{"compound": "InGa2PSb2", "space_group": "Cm, no. 8", "system": "(010) slab, 6.4 Å thick film", "method": "PBEsol", "electron affinity χ [eV]": 4.68}
{"compound": "GeSi2", "space_group": "I4_1/amd, no. 141", "system": "(001) slab, 12.4 Å film with H-terminated surfaces", "method": "PBEsol", "electron affinity χ [eV]": 3.97}